K3PmBi2Se6 in No. 12
functional: DFT-HSE06
remark: 4f levels left out
calculated band gap in the presence of spin-orbit coupling: 1.98 eV
calculated direct gap Eg,dir with spin-orbit coupling included: 2.06 eV

Rb2AcNpTe4 in No. 10
functional: r²SCAN+rVV10
calculated band gap in the presence of spin-orbit coupling: 1.04 eV

PbNdInCl6 in No. 163
functional: DFT-HSE06
remark: 4f levels left out
calculated band gap in the presence of spin-orbit coupling: 3.61 eV
calculated direct gap Eg,dir with spin-orbit coupling included: 3.61 eV

Sr4IrO6 in No. 167
functional: DFT-r2SCAN
calculated band gap in the presence of spin-orbit coupling: 0.38 eV